- the gas-phase dissociation Zn(OAc)2 → Zn(OAc) + OAc: r²SCAN-D4//ωB97X-D3(BJ) (remark: not checked against measurements) BDE at 0 K 4.09 eV